Simulation summary

Within DFT (PBEsol), monoclinic Ge₂Sb₂Se₂Te₃ (space group Cm) (-1.5% biaxial strain in the (100) plane) is found to have a volume of 27 Å³ per atom.

Within DFT (PBE), monoclinic BaNCTeCl (space group P2₁/m) (+2.4% biaxial strain in the (100) plane, other dimensions held) (remark: doubtful) is found to have a direction-averaged hole mass mh (harmonic mean) of 1.833 m₀.